Crystal & Symmetry & System & Theory & Remark & ΔE$_f$ [eV] \\
\hline
Hf$_3$MnN & #63 & neutral Hf vacancy defect (site 1 of 2), 30-atom cell, from the pure elements & DFT-LDA & doubtful: it includes the strain energy of another functional's geometry & 5.52 \\